1. near-interface oxygen vacancy in a-La<sub>2</sub>O<sub>3</sub>/a-SiO<sub>2</sub>, 1.2 Å into the amorphous SiO2 from interface 1, total charge 0, reaction: Si-Si + H2 → Si-H + H-Si: HISS (remark: one path at one site in one model; may include a change elsewhere in the stack; not checked against measurements) IS energy referenced to the separated reactants, neutral site and gas-phase H<sub>2</sub> 0.09 eV, energy of the transition state with respect to the neutral site plus free H<sub>2</sub> 2.40 eV, energy change from the isolated neutral site and gaseous H<sub>2</sub> to the final state -0.56 eV
2. hexagonal La<sub>2</sub>O<sub>3</sub> [P-3m1], Fe substitutional on La, charge +3, spin 2, about C1 symmetry, nucleus: La with 7 O at 2.31 to 2.71 Å, 6.01 Å from the atom with the most spin: HSE06 (remark: hardly checked against measurements for such a metal; this charge is never the stable one; a lower, rearranged state exists; the isotropic part lacks core polarization) A<sub>iso</sub>(¹³⁹La) 1.99 MHz, b(¹³⁹La) (A∥ = a<sub>iso</sub> + 2b) 8.43 MHz
3. a-In-Zn-O (cation ratio In:Zn = 1:1), O atom (neighbours In at 2.07 Å (which has 4 O), In at 2.08 Å (5 O), In at 2.14 Å (6 O), In at 2.43 Å (6 O); 2.52 Å from the defect) at an O vacancy holding two H (charge 0; as two H on metals; the missing O was bonded to 2 In and 2 Zn; nearest metals Zn at 2.0 Å, In at 2.1 Å, Zn at 2.5 Å, In at 2.7 Å and In at 3.4 Å): LAK on r2SCAN geometries (remark: such values missed their lab check; a learned potential made the glass; the structure isn't a minimum in HSE06; the sign means little, as η is near 1) ¹⁷O quadrupolar coupling constant C_Q -1.68 MHz, electric field gradient asymmetry parameter 0.93
4. rutile GeO2 [P42/mnm], Ag on Ge's site, net spin 2 μB at charge -1 and 1 μB at charge -2: HSE06 (remark: such barriers missed their lab check, and real ones can be far lower) classical electron capture barrier at charge -1 from the configuration coordinate diagram 0.01 eV, E<sub>b</sub> (Marcus), electron capture, q = -1 0.01 eV, classical hole-capture energy barrier from the crossing of the configuration-coordinate curves, initial charge -2 1.37 eV, Marcus hole-capture barrier, q = -2 1.25 eV
5. ZB ZnS(110) at a coverage of 1 H<sub>2</sub>S per top-layer Zn (2/3 as H<sub>2</sub>S*, 1/3 as SH* + H*), band of the scissor of SH2 bonded to Zn (the lower in wavenumber of 2 such; one mode per cell) at the reacting site after the step S-H* + SiMe3(NMe2) → S-SiMe3* + HNMe2, 1.2 nm² supercell: rev-vdW-DF2 (remark: not checked against measurements; the product may have lower forms) per-cell infrared absorption intensity for light polarized normal to the surface 0.2 km/mol
6. α-Al<sub>2</sub>O<sub>3</sub> [R-3c], C substitutional on Al adjacent to a F substitutional on O, charge +1, spin 1/2, about C1 symmetry, nucleus: O with 1 C at 1.39 Å and 3 Al at 1.97 to 2.19 Å, 1.39 Å from the atom with the most spin: DD-PBE0 on HSE06 geometries isotropic hyperfine parameter a for ¹⁷O -15.4 MHz, ¹⁷O dipolar hyperfine coupling T (A∥ = a<sub>iso</sub> + 2T) -13.9 MHz, oxygen-17 quadrupole coupling constant (QCC) -9.06 MHz, atomic spin population (Voronoi partitioning) 0.067 electrons
7. wurtzite BeO, W substitutional on Be: r2SCAN with HSE06 band edges (remark: a further charge may be stable) most positive thermodynamically stable charge state 4 e, lowest stable charge state -4 e
8. reactant complex of the gas-phase reaction Ru(C2H5)Cp(CO)2 + C6H5OH → Ru(OC6H5)Cp(CO)2 + C2H6, singlet; second reactant: a molecular model of a phenolic hydroxyl; surface modeled: an oxidised carbon mask, or a resist: PW6B95-D3(BJ)//ωB97X-D3(BJ) (remark: not checked against measurements) enthalpy at 298 K with respect to the infinitely separated reactants -25.4 kJ mol⁻¹
9. amorphous InGaZnO4 (cooled at 3 K/ps), Ga atom (bonded to 4 O; to 5 O without the defect; 2.09 Å from the defect) at an O vacancy (charge +2; the missing O was bonded to 2 Ga and 2 Zn; nearest metals Ga at 2.1 Å, Zn at 2.2 Å, Zn at 2.3 Å, Ga at 2.4 Å and In at 3.4 Å): HSE06 on r2SCAN geometries (remark: such values missed their lab check; a learned potential made the glass) nuclear quadrupole coupling constant C_Q of ⁷¹Ga 24.3 MHz
10. a free-standing (111) film of 10 cation layers cut from polar orthorhombic (Pca21) Hf0.5Zr0.5O2, polar axis c, Hf and Zr in alternate planes, bare: r2SCAN+rVV10 (remark: not checked against measurements) ⟨q<sub>Bader</sub>⟩ of cations in cation layer 7 (numbered from the surface that P points to) 2.67 e, ⟨q<sub>Bader</sub>⟩ of cations in cation layer 8 (numbered from the surface that P points to) 2.67 e, ⟨q<sub>Bader</sub>⟩ of cations in cation layer 9 (numbered from the surface that P points to) 2.68 e, ⟨q<sub>Bader</sub>⟩ of cations in cation layer 10 (numbered from the surface that P points to) 2.64 e
11. reaction Ru(C6H6)(tmm)* → Ru(C6H6)* + tmm* on Ru(0001) precovered with 10.1 O per nm², 1.59 nm² cell, tmm: trimethylenemethane: rev-vdW-DF2 (remark: this method missed its lab check on clean surfaces' barriers; the path may rise further; only an estimate, as no saddle converged) forward activation barrier from the adsorbed reactant 0.62 eV, E<sub>TS</sub> relative to the gas-phase reactant -0.44 eV
12. amorphous AlOF model, ligand transfer F* + BBr3 → Br* + BFBr2, which hands Br to a top Al atom (originally bonded to 4 F and 2 O), surface unit cell of 1.39 nm²: HSE06-D3(BJ)//r2SCAN+rVV10 (remark: r2SCAN+rVV10 missed its lab check on barriers; a lower path may exist; includes a rearrangement after desorption; one site of one small amorphous model; the saddle may be that of another motion; the starting site has a lower form) E<sub>a</sub>,overall (largest rise from any state to a later one, incl. desorption) 1.05 eV
13. (101)-oriented alpha-cristobalite SiO<sub>2</sub> with a silanol number of 4.9 OH/nm2 (all single silanols), reaction O-Al(acac)2* + H2O + H2O → O-Al(OH)(acac)* + Hacac + H2O (co-reactant's ligand exchange; following O-H* + Al(acac)3 → O-Al(acac)2* + Hacac; the grafted Al is bonded to one O of the surface), 1.63 nm² surface cell: r2SCAN+rVV10 (remark: this method missed its lab check on barriers; no saddle was found) forward barrier from the adsorbed state 2.01 eV, overall ΔE‡ including the desorption step (greatest rise from any state to any that follows it) 2.01 eV
14. non-polar orthorhombic (Pbcn) HfO2 with Mg on 3.12% of the cation sites and Mo on 3.12% of the cation sites, stress-free, one quasi-random Hf30MgMoO64 cell: r²SCAN (remark: not checked against measurements) energy above the polar orthorhombic phase (Pca2_1) 5.2 meV per formula unit
15. B-O bond cleavage of the anion [B(OH)<sub>3</sub>-OSiH<sub>3</sub>]⁻ (model of BSG) by HF (aq), dissociative mechanism, 3 additional explicit waters, etchant concentration 1 mol/L: ωB97M-V/SMD//B3LYP-D4 (remark: this method missed its lab check) gas-phase electronic component of the free-energy barrier at 25 °C 69.0 kJ mol⁻¹, solvation contribution to the Gibbs free energy of activation (implicit solvent, 25 °C) -35.4 kJ mol⁻¹, ΔZPVE term in ΔG‡ (25 °C) -4.1 kJ mol⁻¹, finite-temperature enthalpy correction to the Gibbs free energy barrier (without ZPVE) at 25 °C -0.9 kJ mol⁻¹, contribution of the entropy of activation to ΔG‡ at 25 °C (−TΔS‡) 4.2 kJ mol⁻¹
16. zinc-blende AlAs [F-43m], interstitial Ag, at the global minimum of its migration energy profile: r²SCAN (remark: a rival form or path lies close; not checked against measurements) relaxation volume in charge state +1 with the Fermi level at the valence band maximum 13.8 Å^3, relaxation volume for q = +1, E<sub>F</sub> at the CBM 10.7 Å^3